{"formula": "NdRhGe3", "sg": "I4mm", "xc": "isotropic Eliashberg theory in r²SCAN", "superconducting temperature by isotropic Eliashberg theory in r2SCAN [K]": 0.4}
{"formula": "Hf6Te2S", "sg": "P-3m1", "xc": "isotropic Eliashberg theory in r²SCAN", "superconducting temperature by isotropic Eliashberg theory in r2SCAN [K]": 0.0}
{"formula": "Ra7BaPd2Te2", "sg": "P-3m1", "xc": "isotropic Eliashberg theory in r²SCAN", "superconducting temperature by isotropic Eliashberg theory in r2SCAN [K]": 0.0}
{"formula": "TaPt2", "sg": "Cmcm", "xc": "isotropic Eliashberg theory in r²SCAN", "superconducting temperature by isotropic Eliashberg theory in r2SCAN [K]": 0.2}
{"formula": "Ac2PbSe", "sg": "P4/mmm", "xc": "isotropic Eliashberg theory in r²SCAN", "superconducting temperature by isotropic Eliashberg theory in r2SCAN [K]": 0.0}
{"formula": "Th4OsCSb2", "sg": "P-3m1", "xc": "isotropic Eliashberg theory in r²SCAN", "superconducting temperature by isotropic Eliashberg theory in r2SCAN [K]": 2.7}
{"formula": "Pr2GaAl2Ge", "sg": "Pmm2", "xc": "isotropic Eliashberg theory in r²SCAN", "superconducting temperature by isotropic Eliashberg theory in r2SCAN [K]": 0.2}
{"formula": "Na5C4S2", "sg": "Cmcm", "xc": "isotropic Eliashberg theory in r²SCAN", "superconducting temperature by isotropic Eliashberg theory in r2SCAN [K]": 3.3}
{"formula": "ThAu2", "sg": "P6/mmm", "xc": "isotropic Eliashberg theory in r²SCAN", "superconducting temperature by isotropic Eliashberg theory in r2SCAN [K]": 0.0}
{"formula": "Ti4Be2ZnB4", "sg": "Cmmm", "xc": "isotropic Eliashberg theory in r²SCAN", "superconducting temperature by isotropic Eliashberg theory in r2SCAN [K]": 0.0}
{"formula": "ordered Hf2Te0.5S0.5", "sg": "P63/mmc", "xc": "isotropic Eliashberg theory in r²SCAN", "superconducting temperature by isotropic Eliashberg theory in r2SCAN [K]": 0.0}
{"formula": "MgTiB4", "sg": "P6/mmm", "xc": "isotropic Eliashberg theory in r²SCAN", "superconducting temperature by isotropic Eliashberg theory in r2SCAN [K]": 0.3}
{"formula": "La3Ni", "sg": "Pnma", "xc": "isotropic Eliashberg theory in r²SCAN", "superconducting temperature by isotropic Eliashberg theory in r2SCAN [K]": 3.9}
{"formula": "V6SiAs", "sg": "F4132", "xc": "isotropic Eliashberg theory in r²SCAN", "superconducting temperature by isotropic Eliashberg theory in r2SCAN [K]": 16.3}
{"formula": "MgPtGe", "sg": "Pnma", "xc": "isotropic Eliashberg theory in r²SCAN", "superconducting temperature by isotropic Eliashberg theory in r2SCAN [K]": 0.8}
{"formula": "CaIrGa4", "sg": "Pmma", "xc": "isotropic Eliashberg theory in r²SCAN", "superconducting temperature by isotropic Eliashberg theory in r2SCAN [K]": 0.1}